Q: What does r2SCAN give for an ultrathin sheet of Pb$_{2}$CdO$_{2}$I$_{2}$ (#12) (thickness 1 layer)?
A: The IP is 5.9 eV.

Task: estimate the PBEsol result for an yttrium dopant on a praseodymium site (YPr) in PrPd3S4 (Pm-3n) (1 out of 4) (remark: doubtful).
Answer: average DOS within approximately ±0.4 eV of the Fermi level 0.697 states/eV per atom

Task: estimate the PET-OMat-S (machine-learned potential) result for LaPdGa (#189).
Answer: ΔH$_{f}$ -0.8 eV per atom

Task: estimate the PBEsol result for Ca$_{6}$Ag$_{5}$PdAl$_{9}$ (#8) (two solute atoms near each other) (remark: doubtful).
Answer: energy of the pair relative to the two isolated defects -0.041 eV

Q: What does HSE06 give for neutral Zn on the Ni site (11-fold site) in ZrNi$_{5}$Zn$_{7}$ (#5) (26-atom supercell, referenced to the pure elements) (remark: doubtful: it includes the strain energy of another functional's geometry)?
A: The defect formation energy is 0.3 eV.

Task: estimate the AM05 result for the (11-20) surface of LaPdCuGa (R3m) (6.5 Å film).
Answer: calculated band gap E$_{g}$ 0.0 eV

Task: estimate the BEEF-vdW result for a Nb substitutional on Sc in CaScTiPt$_{2}$ (#119) (1 in every 5 substituted) (remark: doubtful: it includes the strain energy of another functional's geometry).
Answer: substitutional energy 1.4 eV

Task: estimate the PBEsol result for the (11$\bar{2}$0) facet of Sc$_{4}$Pt$_{2}$AgZn (#166) (film thickness 9.3 Å).
Answer: average DOS within approximately ±0.2 eV of the Fermi level 0.845 states/eV per atom

Task: estimate the vdW-DF3-opt2 result for BaSrNiH$_{4}$ (#63).
Answer: volume 15 A^3/atom

Q: What does rVV10 give for a P substitutional on S (2-fold site) in PtGeS$_{2}$Se (#12) (doped with 8.33% phosphorus)?
A: The net spin magnetisation per cell is 1 Bohr magnetons and the maximum site-projected spin moment is 0.410 Bohr magnetons.

Q: What does r2SCAN give for CsRbAg$_{6}$TeS$_{3}$ (#8)?
A: The ΔH$_{f}$ is -0.5 eV per atom.

Task: estimate the MACE-MPA-0 (machine-learned potential) result for the (010) surface of Sc2PdCuAl4 (Amm2) (10.3 Å film).
Answer: surface formation energy 1.4 J m⁻²

Q: What does r2SCAN give for Ni8Zr7Ti (I4/mmm)?
A: The calculated band gap E$_{g}$ is 0.0 eV.

Q: What does PBEsol give for the (100) facet of matlockite-type BaFI (#129) (film thickness 11.5 Å)?
A: The IP is 5.1 eV.

Q: What does PBEsol give for a neutral Ag monovacancy in BaMg$_{6}$Ag$_{2}$ (#123) (36-atom supercell, referenced to the pure elements)?
A: The defect formation energy is 0.9 eV.

Q: What does PET-OMAD-S (machine-learned potential) give for a neutral Ge monovacancy (site 2 of 5) in SnGe$_{11}$ (#21) (supercell size: 24 atoms, chemical potential limit: Sn-rich)?
A: The defect formation energy is 2.1 eV.

Q: What does HSE06+D3(BJ) give for neutral Pt on the Se site (site 2 of 3) in Pt$_{3}$TeS$_{2}$Se$_{3}$ (#156) (supercell of 36 atoms)?
A: The average DOS within approximately ±0.4 eV of the Fermi level is 0.118 states/eV per atom.

Task: estimate the LDA result for Ga$_{6}$Al$_{2}$N$_{7}$P (#156).
Answer: average DOS within approximately ±0.4 eV of the Fermi level 0.052 states/eV per atom

Task: estimate the MS-PBEl result for the neutral As self-interstitial in Al$_{4}$PAs$_{3}$ (#6) (supercell of 32 atoms).
Answer: net spin magnetisation per cell 1 Bohr magnetons and maximum site-projected spin moment 0.187 Bohr magnetons

Task: estimate the r2SCAN result for the (001) facet of Ca$_{3}$Ni$_{4}$In$_{4}$ (#217) (film thickness 11.5 Å).
Answer: average distance from each atom to its closest neighbor 2.668 angstrom, separation of the film's two opposite outermost atomic planes 11.05 angstrom and minimum distance between any two atoms 2.436 angstrom

Q: What does r2SCAN give for TaVPd10 (C2/m)?
A: The ρ$_{calc}$ is 11.96 g/cm³, the average distance from each atom to its closest neighbor is 2.720 angstrom, the length of lattice vector a is 7.871 angstrom, the length of lattice vector b is 7.871 angstrom, the unit cell dimension c is 6.134 angstrom and the β (conventional cell) is 108.7 deg.

Q: What does SCAN give for neutral interstitial H in AlB2-type niobium diboride (supercell size: 24 atoms, chemical potential limit: Nb-rich) (remark: doubtful: it includes the strain energy of another functional's geometry)?
A: The defect formation energy is 2.3 eV.

Q: What does r2SCAN give for an ultrathin sheet of PtPdTe$_{3}$S (remark: doubtful)?
A: The WF is 4.3 eV.

Task: estimate the PBEsol result for VCo$_{6}$Ge (#123).
Answer: average DOS within approximately ±0.4 eV of the Fermi level 1.279 states/eV per atom, spin polarization near the Fermi level -36.18 % and maximum site-projected spin moment 1.478 Bohr magnetons